Calculated properties

At the DFT-PBEsol level, the (10-10) facet of Au2In6Sn (space group P-3m1) (4.0 Å thick film) (remark: doubtful) shows a density of states within about 0.2 eV of the Fermi level of 0.551 states/eV per atom. According to HISS, a 2D sheet of NbCr2Se6 (space group C2/m) (2 ML) has a largest spin moment on one atom of 3.114 μB. According to DFT (r2SCAN), the point defect V_Ca^{×} (4-fold site) in Sr2Ca3Zn2 (space group P-1) (cell size N_atoms = 35) has a density of states within about 0.4 eV of the Fermi level of 1.038 states/eV per atom. According to DFT-PBEsol, BeZnSi2P4 (space group I-4) has a computed widest gap near the Fermi level of 1.156 eV and a computed gap between filled and empty levels of 1.156 eV. At the PET-OMat-S (machine-learned potential) level, a neutral Ir vacancy in Ru2IrNiAl4 (space group R-3m) (32-atom cell, from the pure elements) shows a formation energy of 2.71 eV. According to SevenNet-l3i5 (machine-learned potential), the (110) facet of Co2Ni3 (space group I4/mmm) (3.4 Å thick film) has a surface energy of 1.99 J/m². At the PET-OMAD-S (machine-learned potential) level, CdHg3Se3Te (space group R3m) shows a volume of 30.1 Å³ per atom. According to WC, the (100) surface of BaIrRhSi2 (space group I-4m2) (6.1 Å film) has a work function of 3.48 eV. According to GAM, the point defect In_Ga in CuGa2AsS2 (space group I-4m2) (1 in every 10 substituted) (remark: doubtful) has a computed widest gap near the Fermi level of 0.445 eV. At the DFT (LDA) level, the (010) surface of RbNa4I5 (space group C2/m) (9.3 Å film) shows an electron affinity of 2.29 eV. At the PET-OMat-S (machine-learned potential) level, vanadium substituting for niobium in Nb6RhAu (space group Pm-3) (1 in every 24 substituted) shows a substitution energy of 0.23 eV. According to HSE12s, a 2D sheet of ZrSnS4 (space group Pmn21) (2 ML) has an ionization energy of 7.35 eV. According to hybrid DFT (HSE06), the point defect As_Bi in Hf2Ni2GaBi (space group Fdd2) (1 in every 4 substituted) (remark: doubtful: it includes the strain energy of another functional's geometry) has a substitution energy of -1.33 eV. According to DFT-PBEsol, the point defect V_Ba^{×} in Ba4Ga (space group I4/m) (25-site supercell, μ_Ga at the Ga-rich limit) has a formation energy of 0.97 eV. At the HSE03 level, the (11-20) facet of AgTlO2 (space group R-3m) (12.0 Å thick film) (remark: doubtful: it includes the strain energy of another functional's geometry) shows a surface energy of 0.51 J/m². According to vdW-DF-cx, the (010) facet of TaWSi (space group Ima2) (9.0 Å thick film) has a density of states within about 0.2 eV of the Fermi level of 0.863 states/eV per atom. At the hybrid DFT (HSE06) level, the point defect Ge_In (site 2 of 2) in In2GaAl3As6 (space group P3m1) (1 in every 8 substituted) shows a computed gap between filled and empty levels of 0.000 eV. At the DFT (r2SCAN) level, the point defect V_Ga^{×} in CaAu2GaAl (space group P4/nmm) (30 atoms per supercell, pure elements as reference) (remark: doubtful) shows a formation energy of 1.27 eV. At the r2SCAN+rVV10 level, the point defect Au_Mn in L12 MnNi3 (space group Pm-3m) (1 in every 8 substituted) shows a density of states within about 0.4 eV of the Fermi level of 0.730 states/eV per atom, a spin polarisation near the Fermi level of -38.49 %, a net spin moment of the cell of 40.91 μB and a largest spin moment on one atom of 3.638 μB. At the r2SCAN+SOC level, the (11-20) facet of YCuP (space group P-6m2) (11.7 Å thick film) shows a surface energy of 1.60 J/m². At the SevenNet-l3i5 (machine-learned potential) level, the (110) facet of CoPd3 (space group P4/mmm) (7.6 Å thick film) shows a surface energy of 1.39 J/m². At the vdW-DF-cx+U level, vanadium substituting for platinum in pyrite-type PtN2 (1 in every 8 substituted) (remark: doubtful: the moment doesn't fit the electron count, so bands are partly filled on this k-mesh) shows a net spin moment of the cell of 2.053 μB and a largest spin moment on one atom of 1.856 μB. According to DFT (r2SCAN), the point defect V_Cu^{×} in ZrNi4Cu (space group F-43m) (cell size N_atoms = 24) has a density of states within about 0.4 eV of the Fermi level of 0.712 states/eV per atom. According to MS-PBEl, the point defect Pd_i^{×} in La2Pd3NiGa2 (space group P3m1) (32 atoms per supercell, pure elements as reference) (remark: doubtful: it includes the strain energy of another functional's geometry) has a formation energy of -0.39 eV. At the DFT-PBEsol level, the (110) facet of Zr2TiNb2N5 (space group I4mm) (6.6 Å thick film) (remark: doubtful: the cell's symmetry or starting geometry may have kept it from a lower structure) shows a surface energy of 1.50 J/m². According to DFT-PBEsol, SrIn2S4 (space group I422) has an onset of strong absorption (10 per μm) of 3.010 eV, a reflectance at 589 nm of 23.63 %, a refractive index at 589 nm of 2.892, an extinction coefficient at 589 nm of 0.001, a refractive index at 193 nm of 2.017 and an extinction coefficient at 193 nm of 2.273. At the HSE12s level, Zr8ZnCd3O2 (space group P1) shows a computed band gap of 0.00 eV. At the r2SCAN+SOC level, the point defect Cl_P in TiPt5P (space group P4/mmm) (1 in every 4 substituted) shows a density of states within about 0.4 eV of the Fermi level of 0.471 states/eV per atom. According to DFT (r2SCAN), Sc3IrGa2Al3 (space group P-62m) has a volume of 17.6 Å³ per atom. At the DFT (r2SCAN) level, the point defect Ta_Nb in HfNb2C3 (space group P-3m1) (1 in every 8 substituted) shows a substitution energy of -0.15 eV. At the PET-OMat-S (machine-learned potential) level, the point defect V_Zr^{×} in Sc2ZrS3 (space group P63/mmc) (36 atoms per supercell, pure elements as reference) shows a formation energy of 0.63 eV. According to DFT-PBEsol, NaLa2TlSe3S (space group Pm) has a mean distance from Se to its 6 nearest neighbours of 3.079 Å and a mean distance from S to its 6 nearest neighbours of 3.064 Å.